Simulation summary

According to PBEsol, harmonic, As4 Ca1 Zr3 (Pm-3m) (element: Zr) has a root-mean-square displacement of Zr along one axis at 298 K by PBEsol of 0.086 Å.